First-principles data

Formula & Space group & Case & Functional & Remark & Result \\
\hline
clean TiN(100) surface & - & ordered monolayer of the thiol C11H25NS (R-SH → RS* + ½ H2, R = 11-aminoundecyl), areal density 4.48 nm⁻², 2-molecule supercell & rev-vdW-DF2 & - & N$_{gauche}$ in the tails 0 per cell; mean number of surface anchoring bonds 1.5 per molecule; average length of the bonds between the molecule's sulfur and surface titanium 2.55 Å \\
beryllium- and hafnium-codoped wurtzite GaN, with 12.5% and 12.5% of cation sites occupied, respectively & - & 0 GPa, one Ga$_{36}$Be$_6$Hf$_6$N$_{48}$ quasirandom supercell, spatially uniform +P to −P switching through P6_3/mmc & r²SCAN+rVV10 & - & mean displacement of the anion sublattice relative to the cation sublattice 1.206 Å; effective charge of an anion over its travel -2.97 e \\
the first transition state in the aqueous cleavage of the Si-N bond of Si(NH2)3-NH2 (a cluster model of silicon nitride) by H3PO4 & - & 2 further explicit waters, etchant at 1 mol/L, associative path; at this point: Si-O forms and H transfer & ωB97M-V/SMD//B3LYP-D4 & - & Wiberg bond index of the Si–N bond to the leaving group 0.53; IAO charge on the central Si atom 1.77 e; q$_{IAO}$(leaving N) -0.78 e; WBI of the forming Si–O bond 0.07 \\
isolated Mn adatom on Pt(111) under 1.5% biaxial compressive strain & - & - & transition-state theory on RPBE with r²SCAN+rVV10's prefactor & not checked against measurements; only a scale, as the barrier is under 3 kT & hopping rate per path in the easiest direction at 400 °C 2.4e+11 s⁻¹ \\
low quartz (SiO$_2$) & - & interstitial K atom neighboring C replacing Si (K$_\text{i}$–C$_\text{Si}$), minimum-energy configuration at every charge state & DFT-r2SCAN & not checked against measurements & E(+/0) - E$_{VBM}$ 4.33 eV \\
gas-phase abstraction Ti(N(CH3)2)3Cp + CH3 → Ti(CH3NCH2)(N(CH3)2)2Cp + CH4 & - & - & ωB97M-V//ωB97X-D3(BJ) & this method missed its lab check on activation energies & enthalpy of the doublet transition state relative to the separated reactants at 298 K 28.2 kJ mol⁻¹ \\
the aqueous cleavage of the Si-N bond of Si(NH2)(OH)2-NHSiH3 (a cluster model of silicon nitride) by H2PO4⁻ & - & 3 further explicit waters, etchant at 1 mol/L, associative path & LC-ωPBE-D3(BJ)/SMD//B3LYP-D4 & this method missed its lab check; probably overstates the barrier, as another protonated group would leave first; ωB97M-V's Si-N barriers are far below those from measured etch rates & Gibbs free energy barrier at 25 °C (largest rise from the reactants or any preceding minimum) 41.2 kJ mol⁻¹; decadic logarithm of the Eyring–Polanyi rate per bond in s⁻¹ at 25 °C with etchant at 1 mol dm⁻³ 5.6 \\
α-Al$_2$O$_3$ & R-3c & interstitial Ni atom (Ni$_\text{i}$), charge +1, spin 1/2, about Ci symmetry, nucleus: Al with 6 O at 1.83 to 2.03 Å, 2.81 Å from the atom with the most spin, mean of 2 alike & DD-PBE0 on HSE06 geometries & the isotropic part lacks core polarization & ²⁷Al isotropic hyperfine coupling constant -1.12 MHz; b(²⁷Al) = (A$_∥$ − A$_{iso}$)/2 0.87 MHz \\
GaN & - & interstitial F atom neighboring Zn replacing Ga (F$_\text{i}$–Zn$_\text{Ga}$), charge -1, spin 1/2, about Cs symmetry, nucleus: Ga with 4 N at 1.94 to 1.95 Å, 4.14 Å from the atom with the most spin, mean of 2 alike & DFT-HSE06 & - & e²qQ/h for ⁶⁹Ga 1.69 MHz; EFG asymmetry (V$_{xx}$ − V$_{yy}$)/V$_{zz}$ 0.42; atomic spin population (Voronoi partitioning) 0.002 electrons; N$_p$↑ − N$_p$↓ in the atom's PAW sphere 0.001 electrons; integrated d spin density inside the atomic PAW sphere 0.001 electrons \\
layered hexagonal ZnO co-doped with 4.17 cat% Na and 4.17 cat% Ga, held flat & - & zero stress, one Zn$_{44}$Na$_2$Ga$_2$O$_{48}$ special quasirandom structure (SQS) & r²SCAN+rVV10 & - & mean Zn charge state from Bader partitioning, positive for electron loss 1.31 e; mean Na charge state from Bader partitioning, positive for electron loss 0.85 e; mean Ga charge state from Bader partitioning, positive for electron loss 1.94 e; mean O charge state from Bader partitioning, positive for electron loss -1.32 e \\
free-standing ZrO$_2$ slab (parent phase: tetragonal P42/nmc, orientation: (101), cation layers: 8) & - & both surfaces with 4 × (2 F in place of one O) per 45 Å² cell each, indexed to a 3.6 Å × 3.6 Å × 5.2 Å cell & LDA on r²SCAN+rVV10 geometries & not checked against measurements; it may have no barrier to the lower form; only metastable & unsigned vacuum potential jump ΔV$_{vac}$ between opposite faces 0.78 eV \\
a Si vacancy near the interface of HfO2 on Si(001) & - & 4.6 Å into the Si from interface 2, the lower (001) face of Si against HfO2, at a site bonded to 4 Si & DFT-HSE06 & one site in one model; a nearby site is lower; a lower state of another sort isn't counted; the defect moves or rebonds away from this site; not converged with the cell's size; this method missed its lab check & effective correlation energy U_eff at charge state 0 1.05 eV; effective correlation energy U_eff at charge state -1 0.06 eV \\
gaseous Rh(iPr-amd)(C2H4) & - & name: (N,N'-diisopropylacetamidinato)(ethylene)rhodium & ωB97X-D3(BJ) & - & N–Rh–N valence angle 64 degrees \\
HCl attack on a MoO$_2$(OH)-OMoO$_2$OH cluster representing MoO$_3$ with Mo–O bond rupture in aqueous medium & - & with 3 extra waters treated explicitly, 1 mol L⁻¹ preassembled etchant, metal first coordinates the incoming group & ωB97M-V/SMD//B3LYP-D4 & this method missed its lab check; the change with temperature is unreliable; the metal has fewer neighbors than in many solids, so may react far more easily than its film; the metal may hold too few waters; ωB97M-V's barriers on metals are below measured ones; forms with a further bridge, which can be much lower, were left out & Gibbs free energy barrier at 80 °C (largest rise from the reactants or any preceding minimum) 41.2 kJ mol⁻¹; log10 k (Eyring, per bond, k in s⁻¹, 80 °C, 1 M preassociated etchant) 6.8 \\
zircon-type HfSiO$_4$ & - & Y replacing Hf (Y$_\text{Hf}$), charge 0, spin 1/2, about C1 symmetry, nucleus: Hf with 8 O at 2.04 to 2.29 Å, 2.11 Å from the atom with the most spin & DFT-HSE06 & the defect's images may have set the spin's place; the isotropic part lacks core polarization & ¹⁷⁷Hf HFC principal value A$_{ii}$ (lowest in magnitude) -17.1 MHz; ¹⁷⁷Hf HFC principal value A$_{ii}$ (second largest in magnitude) -17.8 MHz; largest-magnitude principal value of the ¹⁷⁷Hf hyperfine tensor -19.5 MHz \\
Ir(001)/BaTiO$_3$(001)/SrRuO$_3$(001) capacitor, listed top to bottom, with SrO-ended SrRuO$_3$ and tetragonal P4mm BaTiO$_3$, in short circuit & - & 17 cation planes thick, ending in TiO2, cubic perovskite SrRuO3 and fcc Ir strained to fit the film, abrupt single-domain model, polarized away from the top interface, reached by spontaneous reversal from the opposite polarity, planes counted from the interface that the polarization points away from & r²SCAN+rVV10 & not checked against measurements & average cation charge from Bader analysis in cation layer 13 2.29 e; average cation charge from Bader analysis in cation layer 14 1.56 e; average cation charge from Bader analysis in cation layer 15 2.29 e; average cation charge from Bader analysis in cation layer 16 1.56 e; average cation charge from Bader analysis in cation layer 17 2.28 e \\
p(2×2)-O/Ir(111) (0.25 ML, fcc hollow) & - & surface Ir atom (bonded to O and 9 Ir, and to Co of the adsorbate; 1.1 Å below the adsorbate-free surface's top heavy atom) beside intact adsorbed Co(CO)3(NO), adsorption density 0.98 nm⁻² & RPBE ΔSCF on r²SCAN+rVV10 geometries & its lab check passed, but had no case like this; partly dissociated, with a bond stretched by over 18%; at best metastable, as a reacted form is lower & binding energy of the Ir 4f7/2 photoemission line (zero at the Fermi level, calibrated using one measured line) 60.76 eV; Ir 4f7/2 core-level shift with respect to the substrate line -0.05 eV \\
amorphous Ga-Zn-O with Ga:Zn = 5:1 & - & H atom (neighbours Ga at 1.54 Å (which has 3 O); nearest O at 2.28 and 2.49 Å) at an O vacancy with one H 2.0 Å away (charge -1; as H on metal; the missing O was bonded to 3 Ga; the metals nearest to the vacant site are Ga at 1.2 Å, Ga at 1.5 Å, Ga at 2.9 Å, Ga at 3.3 Å and Ga at 3.5 Å) & HSE06 on r²SCAN geometries & such values missed their lab check, which had only other elements; a learned potential made the glass; metals trap two of the electrons; includes a lasting rearrangement of the glass & ²H quadrupole coupling constant C_Q 0.079 MHz; electric-field-gradient (EFG) asymmetry η 0.22 \\
aqueous acid attack by H$_3$O⁺ on cluster-modeled SiO$_2$ (SiF$_3$-OSiH$_3$) with hydrolytic Si-O bond rupture & - & associative attack at 1 molar etchant, with 2 more water molecules included explicitly & ωB97M-V/SMD//B3LYP-D4 & this method missed its lab check; the change with temperature is unreliable; probably too high, as the hydronium must stay beside the bond & Gibbs free energy barrier at 80 °C (largest rise from the reactants or any preceding minimum) 78.2 kJ mol⁻¹; decadic logarithm of the Eyring–Polanyi rate per bond in s⁻¹ at 80 °C with etchant at 1 mol dm⁻³ 1.3; Gibbs free energy barrier at 160 °C (largest rise from the reactants or any preceding minimum) 92.7 kJ mol⁻¹; decadic logarithm of the Eyring–Polanyi rate per bond in s⁻¹ at 160 °C with etchant at 1 mol dm⁻³ 1.8 \\
clean Al(111) & - & band of the Al-O stretch of O bonded to Al and Mo (mixed with the Mo-O stretch of O bonded to Al and Mo; the lower in wavenumber of 2 such; one mode per cell) at the reacting site after the step MoO2Cl2 → MoO2Cl* + Cl*, computational cell 1.1 nm² in area & r²SCAN+rVV10 & the product may have lower forms & mean bond length ⟨r⟩ of the stretching bonds 1.791 Å; interatomic force constant along the bond axis, from the Cartesian Hessian 11.8 eV/Å²; contribution of the assigned motion to the band 63 % \\
amorphous In-Ga-O with In:Ga = 2:1 & - & In atom (bonded to 6 O; 3.01 Å from the defect) at an O vacancy with one H 4.3 Å away (charge -1; as H on metal; the missing O was bonded to 2 In and 1 Ga; the metals nearest to the vacant site are In at 1.8 Å, In at 2.0 Å, In at 2.2 Å, In at 2.3 Å and In at 3.8 Å) & DFT-r2SCAN & such values missed their lab check, which had only other elements; a learned potential made the glass; it may ionize in a larger cell; metals trap two of the electrons, and in HSE06 such forms are almost never as stable as charge +1 & quadrupole coupling constant C_Q of ¹¹⁵In -238 MHz; electric-field-gradient (EFG) asymmetry η 0.67 \\
acid-assisted Si–F hydrolysis of Si(OH)$_3$-F in water (acid: H$_3$O⁺) & - & associative attack at 1 molar etchant, with 4 more water molecules included explicitly & ωB97M-V/C-PCM//B3LYP-D4 & this method missed its lab check; probably too high, as the hydronium must stay beside the bond & Gibbs free energy barrier at 25 °C (largest rise from the reactants or any preceding minimum) 104.0 kJ mol⁻¹; decadic logarithm of the Eyring–Polanyi rate per bond in s⁻¹ at 25 °C with etchant at 1 mol dm⁻³ -5.4 \\
AlN & - & interstitial H atom neighboring Zn replacing Al (H$_\text{i}$–Zn$_\text{Al}$), charge -1, spin 1/2, about Cs symmetry, nucleus: N with 3 Al at 1.84 to 1.88 Å, 1 Zn at 2.04 Å and 1 H at 2.07 Å, 2.07 Å from the atom with the most spin, mean of 2 alike & r²SCAN on HSE06 geometries & this charge is never the stable one; in a test radical the isotropic part was over 25% off the all-electron value & isotropic part of the nitrogen-14 hyperfine tensor 19.8 MHz; axial part b of the ¹⁴N hyperfine interaction (A∥ = a$_{iso}$ + 2b) 4.64 MHz \\
the aqueous cleavage of the Si-H bond of SiH2(OH)-H by HF2⁻ & - & 3 further explicit waters, etchant at 1 mol/L, associative path & B3LYP-D4/C-PCM & this method missed its lab check & free-energy increase ΔG at 25 °C between the two states identified by ωB97M-V as setting the barrier 68.0 kJ mol⁻¹ \\